formula & system & functional & remark & 298 K enthalpy referenced to the isolated reactants [kJ mol⁻¹] \\
\hline
product complex of the gas-phase ligand exchange Pt(CH3)3Cp + AlH3 → PtH(CH3)3 + AlH2Cp & spin multiplicity 1 & PW6B95-D3(BJ)//ωB97X-D3(BJ) & not checked against measurements & -135.9 \\
initial complex formed between Ir(CH2CHCH2)(CO)3 and HCOOH in the gas phase before protolytic cleavage to Ir(HCOO)(CO)3 and CH3CHCH2 & spin multiplicity 1 & ωB97M-V//ωB97X-D3(BJ) & not checked against measurements & -24.6 \\
reactant complex of the gas-phase addition MoO2(acac)2 + H2O → MoO(acac)2(OH)2 & singlet; acac: acetylacetonate & PW6B95-D3(BJ)//ωB97X-D3(BJ) & not checked against measurements & -28.1 \\
initial complex formed between MoO2F2 and N2H4 in the gas phase before protolytic cleavage to MoO2(NH2NH)F and HF & spin multiplicity 1 & PW6B95-D3(BJ)//ωB97X-D3(BJ) & not checked against measurements & -93.6 \\